Calculated properties

formula; case; theory; unit cell dimension a [Å]; c [Å]; average bond length at the dopant site (12 nearest neighbors) [Å]; atomic volume change ΔΩ/Ω0 [%]
gamma titanium aluminide; Ti-site Zr (Zr_Ti), substitution level 1/16; r²SCAN; 2.828; 4.067; 2.888; 1.284